Computed values

amorphous indium gallium zinc oxide with an atomic ratio of In:Ga:Zn = 3:1:1, O atom (bonded to 2 In, 1 Ga and 1 Zn at 1.87 to 2.35 Å), pristine structure from quench run 2
functional: r²SCAN with semicore states
remark: such values missed their lab check; a learned potential made the glass
¹⁷O quadrupole coupling C_Q (eQV_zz/h): 2.72 MHz

amorphous In-Ga-Zn oxide (In:Ga:Zn = 10:1:1), O atom (bonded to 3 In; 3.84 Å from the defect) at an O vacancy (charge 0; the missing O was bonded to 3 In; nearest metals In at 1.8 Å, In at 1.8 Å, In at 3.0 Å, In at 3.2 Å and In at 3.5 Å)
functional: HSE06 on r²SCAN geometries
remark: such values missed their lab check; a learned potential made the glass
¹⁷O quadrupole coupling C_Q (eQV_zz/h): 6.00 MHz

amorphous indium gallium zinc oxide with an atomic ratio of In:Ga:Zn = 2:2:1, O atom (bonded to 4 In; 2.64 Å from the defect) at interstitial H (charge +1; as a hydroxyl; nearest metals In at 2.3 Å, In at 2.6 Å, In at 2.7 Å, In at 2.7 Å and Ga at 3.0 Å)
functional: HSE06 on r²SCAN geometries
remark: such values missed their lab check; a learned potential made the glass; includes a lasting rearrangement of the glass
¹⁷O quadrupole coupling C_Q (eQV_zz/h): -1.37 MHz

amorphous In-Ga-O with In:Ga = 1:1, O atom (bonded to 2 In and 2 Ga at 1.88 to 2.27 Å), pristine structure from quench run 4
functional: HSE06 on r²SCAN geometries
remark: such values missed their lab check; a learned potential made the glass
¹⁷O quadrupole coupling C_Q (eQV_zz/h): -3.46 MHz

amorphous In-Ga-Zn oxide (In:Ga:Zn = 1:1:2), O atom (bonded to 1 In, 1 Ga and 1 Zn at 1.89 to 2.03 Å), defect-free, quenched sample 4
functional: LAK on r²SCAN geometries
remark: such values missed their lab check; a learned potential made the glass
¹⁷O quadrupole coupling C_Q (eQV_zz/h): 3.88 MHz

amorphous indium gallium zinc oxide with an atomic ratio of In:Ga:Zn = 4:2:3, O atom (bonded to 2 In, 1 Ga and 1 Zn; 2.47 Å from the defect) at an O vacancy holding one H (charge +1; as H on metal; the missing O was bonded to 2 In and 2 Zn; nearest metals Zn at 1.8 Å, Zn at 1.9 Å, In at 2.0 Å, In at 2.6 Å and In at 3.7 Å)
functional: HSE06 on r²SCAN geometries
remark: such values missed their lab check; a learned potential made the glass
¹⁷O quadrupole coupling C_Q (eQV_zz/h): -2.11 MHz

amorphous In-Ga-Zn oxide (In:Ga:Zn = 1:1:4), O atom (bonded to 4 Zn; 3.24 Å from the defect) at an O vacancy (charge 0; the missing O was bonded to 4 Zn; nearest metals Zn at 1.7 Å, Zn at 1.8 Å, Zn at 2.0 Å, Zn at 2.1 Å and Zn at 2.8 Å)
functional: HSE06 on r²SCAN geometries
remark: such values missed their lab check; a learned potential made the glass
¹⁷O quadrupole coupling C_Q (eQV_zz/h): -1.46 MHz

amorphous Ga-Zn-O with Ga:Zn = 1:2, O atom (bonded to 1 Ga and 2 Zn; to 1 Ga and 3 Zn without the defect; 3.17 Å from the defect) at an O vacancy holding two H (charge 0; as two H on metals; the missing O was bonded to 1 Ga and 3 Zn; nearest metals Zn at 1.6 Å, Ga at 1.9 Å, Zn at 1.9 Å, Zn at 3.0 Å and Zn at 3.2 Å)
functional: HSE06 on r²SCAN geometries
remark: such values missed their lab check; a learned potential made the glass
¹⁷O quadrupole coupling C_Q (eQV_zz/h): 3.23 MHz

amorphous InGaZnO4 of low density (5.24 g/cm³), O atom (bonded to 1 In, 1 Ga and 1 Zn; 3.55 Å from the defect) at interstitial H (charge -1; as a hydroxyl; nearest metals Zn at 2.4 Å, In at 2.6 Å, In at 3.0 Å, Ga at 3.2 Å and Ga at 3.2 Å)
functional: r2SCAN
remark: such values missed their lab check; a learned potential made the glass; metals trap two of the electrons, and in HSE06 such forms are almost never as stable as charge +1; includes a lasting rearrangement of the glass
¹⁷O quadrupole coupling C_Q (eQV_zz/h): 5.72 MHz
quadrupolar asymmetry parameter ηQ: 0.29

amorphous-phase Ga₂O₃, O atom (bonded to 3 Ga at 1.84 to 1.99 Å), pristine structure from quench run 4
functional: LAK on r²SCAN geometries
remark: such values missed their lab check; a learned potential made the glass
¹⁷O quadrupole coupling C_Q (eQV_zz/h): 4.94 MHz

amorphous indium gallium zinc oxide with an atomic ratio of In:Ga:Zn = 1:3:6, O atom (bonded to 1 In, 1 Ga and 1 Zn at 1.83 to 2.13 Å), pristine structure from quench run 1
functional: r²SCAN with semicore states
remark: such values missed their lab check; a learned potential made the glass
¹⁷O quadrupole coupling C_Q (eQV_zz/h): 5.90 MHz

amorphous indium gallium zinc oxide with an atomic ratio of In:Ga:Zn = 5:1:3, O atom (bonded to 2 In and 1 Ga; 2.66 Å from the defect) at an O vacancy holding one H (charge +1; as H on metal; the missing O was bonded to 3 In and 1 Ga; nearest metals Ga at 1.8 Å, In at 2.2 Å, In at 2.3 Å, In at 2.3 Å and In at 3.4 Å)
functional: r2SCAN
remark: such values missed their lab check; a learned potential made the glass
¹⁷O quadrupole coupling C_Q (eQV_zz/h): 3.67 MHz
quadrupolar asymmetry parameter ηQ: 0.55

amorphous indium gallium zinc oxide with an atomic ratio of In:Ga:Zn = 2:1:2, O atom (bonded to 1 Ga and 2 Zn; 2.77 Å from the defect) at an O vacancy (charge +2; the missing O was bonded to 2 In and 1 Zn; nearest metals In at 2.1 Å, In at 2.4 Å, Zn at 2.7 Å, Ga at 3.1 Å and Zn at 3.4 Å)
functional: HSE06 on r²SCAN geometries
remark: such values missed their lab check; a learned potential made the glass
¹⁷O quadrupole coupling C_Q (eQV_zz/h): 4.79 MHz

amorphous Ga-Zn-O with Ga:Zn = 1:1, O atom (bonded to 2 Ga and 1 Zn; 3.62 Å from the defect) at interstitial H (charge -1; as a hydroxyl; nearest metals Ga at 2.5 Å, Ga at 2.5 Å, Zn at 2.5 Å, Zn at 2.6 Å and Zn at 2.8 Å)
functional: LAK on r²SCAN geometries
remark: such values missed their lab check; a learned potential made the glass; metals trap two of the electrons, and in HSE06 such forms are almost never as stable as charge +1
¹⁷O quadrupole coupling C_Q (eQV_zz/h): 5.28 MHz

amorphous In-Ga-O with In:Ga = 2:1, O atom (bonded to 2 In and 1 Ga; to 3 In without the defect; 3.73 Å from the defect) at interstitial H (charge +1; as a hydroxyl; nearest metals Ga at 2.3 Å, Ga at 2.5 Å, In at 2.7 Å, In at 3.1 Å and In at 3.3 Å)
functional: HSE06 on r²SCAN geometries
remark: such values missed their lab check; a learned potential made the glass; includes a lasting rearrangement of the glass
¹⁷O quadrupole coupling C_Q (eQV_zz/h): 5.53 MHz

amorphous indium gallium zinc oxide with an atomic ratio of In:Ga:Zn = 1:2:1, O atom (bonded to 1 In and 2 Ga at 1.88 to 2.04 Å), pristine structure from quench run 4
functional: r²SCAN with semicore states
remark: such values missed their lab check; a learned potential made the glass
¹⁷O quadrupole coupling C_Q (eQV_zz/h): 3.62 MHz

amorphous Ga-Zn oxide (Ga:Zn = 2:1), O atom (bonded to 2 Ga and 1 Zn; 3.21 Å from the defect) at interstitial H (charge -1; as H on metal; nearest metals Zn at 1.6 Å, Zn at 1.7 Å, Zn at 2.4 Å, Zn at 2.8 Å and Ga at 3.5 Å)
functional: HSE06 on r²SCAN geometries
remark: such values missed their lab check; a learned potential made the glass; usually not the lowest form at this charge; includes a lasting rearrangement of the glass
¹⁷O quadrupole coupling C_Q (eQV_zz/h): 5.65 MHz

amorphous In-Ga-O with In:Ga = 3:1, O atom (bonded to 4 In; 2.55 Å from the defect) at interstitial H (charge -1; as a hydroxyl; nearest metals In at 2.6 Å, Ga at 2.6 Å, In at 2.8 Å, In at 2.8 Å and In at 3.1 Å)
functional: LAK on r²SCAN geometries
remark: such values missed their lab check; a learned potential made the glass; it may ionize in a larger cell; metals trap two of the electrons, and in HSE06 such forms are almost never as stable as charge +1; includes a lasting rearrangement of the glass
¹⁷O quadrupole coupling C_Q (eQV_zz/h): 2.21 MHz

amorphous indium gallium zinc oxide with an atomic ratio of In:Ga:Zn = 5:1:6, O atom (bonded to 1 In, 1 Ga and 2 Zn at 1.88 to 2.29 Å), pristine structure from quench run 3
functional: HSE06 on r²SCAN geometries
remark: such values missed their lab check; a learned potential made the glass
¹⁷O quadrupole coupling C_Q (eQV_zz/h): -2.10 MHz

amorphous In-Zn-O with In:Zn = 2:1, O atom (bonded to 3 In and 1 Zn at 2.10 to 2.21 Å), pristine structure from quench run 2
functional: r2SCAN
remark: such values missed their lab check; a learned potential made the glass
¹⁷O quadrupole coupling C_Q (eQV_zz/h): -2.62 MHz
quadrupolar asymmetry parameter ηQ: 0.47

amorphous indium gallium zinc oxide with an atomic ratio of In:Ga:Zn = 3:1:2, O atom (bonded to 3 In and 1 Zn; 2.60 Å from the defect) at interstitial H (charge -1; as H on metal; nearest metals In at 1.7 Å, Zn at 2.4 Å, Zn at 2.4 Å, Zn at 2.5 Å and In at 2.8 Å)
functional: r2SCAN
remark: such values missed their lab check; a learned potential made the glass; usually not the lowest form at this charge
¹⁷O quadrupole coupling C_Q (eQV_zz/h): -1.28 MHz
quadrupolar asymmetry parameter ηQ: 0.56

amorphous-phase In₂O₃, O atom (bonded to 3 In; 3.19 Å from the defect) at interstitial H (charge -1; as a hydroxyl; nearest metals In at 2.7 Å, In at 2.8 Å, In at 2.9 Å, In at 3.0 Å and In at 3.1 Å)
functional: LAK on r²SCAN geometries
remark: such values missed their lab check; a learned potential made the glass; it may ionize in a larger cell; metals trap two of the electrons, and in HSE06 such forms are almost never as stable as charge +1
¹⁷O quadrupole coupling C_Q (eQV_zz/h): 3.04 MHz

amorphous indium gallium zinc oxide with an atomic ratio of In:Ga:Zn = 1:3:2, O atom (bonded to 1 In and 3 Zn; to 1 In and 2 Ga without the defect; 3.92 Å from the defect) at interstitial H (charge -1; as a hydroxyl; nearest metals Zn at 2.3 Å, Ga at 2.4 Å, Ga at 2.4 Å, In at 2.8 Å and In at 3.2 Å)
functional: r2SCAN
remark: such values missed their lab check; a learned potential made the glass; metals trap two of the electrons, and in HSE06 such forms are almost never as stable as charge +1; includes a lasting rearrangement of the glass
¹⁷O quadrupole coupling C_Q (eQV_zz/h): -4.41 MHz
quadrupolar asymmetry parameter ηQ: 0.61

amorphous indium gallium zinc oxide with an atomic ratio of In:Ga:Zn = 2:3:1, O atom (bonded to 1 In, 1 Ga and 1 Zn; 3.70 Å from the defect) at interstitial H (charge +1; as a hydroxyl; nearest metals Ga at 2.4 Å, Zn at 2.8 Å, In at 2.8 Å, In at 3.4 Å and In at 3.5 Å)
functional: LAK on r²SCAN geometries
remark: such values missed their lab check; a learned potential made the glass
¹⁷O quadrupole coupling C_Q (eQV_zz/h): 6.37 MHz